At the HSE level, O incorporated on the N sublattice in wurtzite aluminum nitride (net spin 1 μB at charge 0 and 0 μB at charge -1) (remark: one charge is never the lowest (negative U); one vibration describes it poorly; such values missed their lab check) shows a Huang–Rhys factor S for relaxation in charge state 0 from the geometry of charge state -1 of 37, an effective mode energy in charge state 0, one-dimensional 0/-1 configuration coordinate of 37 meV, a Huang–Rhys factor S for relaxation in charge state -1 from the geometry of charge state 0 of 31, an effective mode energy in charge state -1, one-dimensional 0/-1 configuration coordinate of 38 meV and a free-to-bound emission linewidth at 0 K (hole capture in charge state -1) of 0.56 eV. According to HSE, Mn on Hf's site in HfSiO4 (space group I41/amd) (net spin 5 μB at charge +2 and 4 μB at charge +1) (remark: the spin is unsure; one vibration describes it poorly; from an extrapolated curve; such values missed their lab check) has a Huang–Rhys factor S for relaxation in charge state +2 from the geometry of charge state +1 of 42. At the HSE level, N incorporated on the O sublattice in ordered Hf$_{0.5}$Zr$_{0.5}$O$_{2}$ (space group Pc) (on the O site with 2 Hf + 1 Zr neighbours at a mean 2.11 Å, net spin 0 μB at charge +1 and 1 μB at charge 0) (remark: a lower electronic state was found; one charge is never the lowest (negative U); one vibration describes it poorly; from an extrapolated curve; such values missed their lab check) shows a Huang–Rhys factor S for relaxation in charge state 0 from the geometry of charge state +1 of 110. At the DD-r2SCAN level, an O monovacancy paired with H in an interstitial position in α-quartz silica (net spin 0 μB at charge +1 and 1 μB at charge 0) (remark: one charge is never the lowest (negative U); one vibration describes it poorly; such values missed their lab check) shows a Huang–Rhys factor S for relaxation in charge state +1 from the geometry of charge state 0 of 86, an effective mode energy in charge state +1, one-dimensional +1/0 configuration coordinate of 34 meV, an effective mode energy in charge state 0, one-dimensional +1/0 configuration coordinate of 17 meV and a free-to-bound emission linewidth at 0 K (hole capture in charge state 0) of 0.54 eV. At the DD-r2SCAN level, Ge on La's site in hexagonal La2O3 (space group P-3m1) (net spin 1 μB at charge 0 and 0 μB at charge -1, in a metastable form at charge -1) (remark: one charge is never the lowest (negative U); one vibration describes it poorly; such values missed their lab check) shows a Huang–Rhys factor S for relaxation in charge state 0 from the geometry of charge state -1 of 45, an effective mode energy in charge state 0, one-dimensional 0/-1 configuration coordinate of 37 meV, a Huang–Rhys factor S for relaxation in charge state -1 from the geometry of charge state 0 of 73, an effective mode energy in charge state -1, one-dimensional 0/-1 configuration coordinate of 22 meV and a full width at half maximum of the emission band at 0 K for electron capture at charge 0 of 0.48 eV. At the DD-r2SCAN level, As incorporated on the Si sublattice paired with H in an interstitial position in 4H-silicon carbide (on the hexagonal site of Si, net spin 0 μB at charge +2 and 1 μB at charge +1, in a metastable form at charge +1) (remark: one charge is never the lowest (negative U); the pair isn't bound at some charges; one vibration describes it poorly; such values missed their lab check) shows a Huang–Rhys factor S for relaxation in charge state +2 from the geometry of charge state +1 of 19, an effective mode energy in charge state +2, one-dimensional +2/+1 configuration coordinate of 142 meV and an effective mode energy in charge state +1, one-dimensional +2/+1 configuration coordinate of 75 meV. At the HISS level, As incorporated on the N sublattice paired with the N self-interstitial in hexagonal gallium nitride (net spin 0 μB at charge +3 and 1 μB at charge +2) (remark: it has rearranged away from the named sites; one charge is never the lowest (negative U); one vibration describes it poorly; from an extrapolated curve; such values missed their lab check) shows a Huang–Rhys factor S for relaxation in charge state +2 from the geometry of charge state +3 of 120. At the HSE level, Ni in an interstitial position in alpha-alumina (net spin 1 μB at charge -1 and 0 μB at charge -2) (remark: one charge is never the lowest (negative U); one vibration describes it poorly; from an extrapolated curve; such values missed their lab check) shows a Huang–Rhys factor S for relaxation in charge state -2 from the geometry of charge state -1 of 35. At the HISS level, P incorporated on the O sublattice in wurtzite zinc oxide (net spin 0 μB at charge +7 and 1 μB at charge +6) (remark: it has rearranged away from the named sites; the same atoms are lower as another defect; an unsure charge correction; one vibration describes it poorly; such values missed their lab check) shows a Huang–Rhys factor S for relaxation in charge state +7 from the geometry of charge state +6 of 76, an effective mode energy in charge state +7, one-dimensional +7/+6 configuration coordinate of 18 meV and an effective mode energy in charge state +6, one-dimensional +7/+6 configuration coordinate of 23 meV. According to DD-r2SCAN, Ge incorporated on the Y sublattice in bixbyite yttrium oxide (on the Y site with 6 O neighbours at a mean 2.28 Å, net spin 1 μB at charge 0 and 0 μB at charge -1) (remark: one charge is never the lowest (negative U); one vibration describes it poorly; such values missed their lab check) has a Huang–Rhys factor S for relaxation in charge state 0 from the geometry of charge state -1 of 28, an effective mode energy in charge state 0, one-dimensional 0/-1 configuration coordinate of 51 meV, a Huang–Rhys factor S for relaxation in charge state -1 from the geometry of charge state 0 of 61, an effective mode energy in charge state -1, one-dimensional 0/-1 configuration coordinate of 25 meV and a full width at half maximum of the emission band at 0 K for electron capture at charge 0 of 0.47 eV. According to r²SCAN, N on S's site in zinc-blende ZnS (space group F-43m) (net spin 0 μB at charge +1 and 1 μB at charge 0) (remark: it has rearranged away from the named sites; one vibration describes it poorly; one charge would lose its carrier to a band; from an extrapolated curve; such values missed their lab check) has a Huang–Rhys factor S for relaxation in charge state +1 from the geometry of charge state 0 of 10. At the HSE level, H in an interstitial position in cubic aluminum arsenide (net spin 0 μB at charge +1 and 1 μB at charge 0) (remark: one charge is never the lowest (negative U); one vibration describes it poorly; such values missed their lab check) shows a Huang–Rhys factor S for relaxation in charge state +1 from the geometry of charge state 0 of 58, an effective mode energy in charge state +1, one-dimensional +1/0 configuration coordinate of 29 meV and an effective mode energy in charge state 0, one-dimensional +1/0 configuration coordinate of 32 meV. According to HSE, a substitutional Al impurity paired with H in an interstitial position in cubic carbon (C) (space group Fd$\bar{3}$m) (net spin 0 μB at charge 0 and 1 μB at charge -1) (remark: the pair isn't bound at some charges; one vibration describes it poorly; from an extrapolated curve; such values missed their lab check) has a Huang–Rhys factor S for relaxation in charge state -1 from the geometry of charge state 0 of 25. According to DD-r2SCAN, Al on Si's site next to O on N's site in β-Si3N4 (space group P63/m) (on the N site with 3 Si neighbours at a mean 1.73 Å, net spin 0 μB at charge 0 and 1 μB at charge -1) (remark: one charge is never the lowest (negative U); one vibration describes it poorly; such values missed their lab check) has a Huang–Rhys factor S for relaxation in charge state 0 from the geometry of charge state -1 of 50, an effective mode energy in charge state 0, one-dimensional 0/-1 configuration coordinate of 68 meV, an effective mode energy in charge state -1, one-dimensional 0/-1 configuration coordinate of 39 meV and a free-to-bound emission linewidth at 0 K (hole capture in charge state -1) of 0.59 eV. According to HSE, F in an interstitial position paired with F in an interstitial position in monoclinic IGZO (InGaZnO$_{4}$) (space group P2/m) (with its cations ordered, net spin 0 μB at charge 0 and 1 μB at charge -1, in a metastable form at charge 0) (remark: a lower electronic state was found; it has rearranged away from the named sites; one charge is never the lowest (negative U); one vibration describes it poorly; from an extrapolated curve; such values missed their lab check) has a Huang–Rhys factor S for relaxation in charge state -1 from the geometry of charge state 0 of 120. At the HISS level, As incorporated on the O sublattice in monoclinic zirconia (space group P2$_{1}$/c) (on the O site with 3 Zr neighbours at a mean 2.09 Å, net spin 0 μB at charge +7 and 1 μB at charge +6) (remark: it has rearranged away from the named sites; one charge is never the lowest (negative U); an unsure charge correction; one vibration describes it poorly; such values missed their lab check) shows a Huang–Rhys factor S for relaxation in charge state +7 from the geometry of charge state +6 of 64, an effective mode energy in charge state +7, one-dimensional +7/+6 configuration coordinate of 37 meV, a Huang–Rhys factor S for relaxation in charge state +6 from the geometry of charge state +7 of 68 and an effective mode energy in charge state +6, one-dimensional +7/+6 configuration coordinate of 29 meV.